DFT results

- Lu7Pd3 [P63mc], no spin: r2SCAN meta-GGA D_calc 10.37 g/cm3, E_coh per atom 4.82 eV/atom, electronic DOS g(E_F) 1.554 per eV per atom
- H₂O₄SiSr [Fdd2, No. 43]: r2SCAN meta-GGA E_f -2.43 eV/atom